Within HSE06 hybrid DFT, alpha-Dy (remark: 4f moments left out) is found to have a net spin moment of 0.7 μB per atom. Experimentally, it has a saturation moment per atom of 10.2 μB (0 K).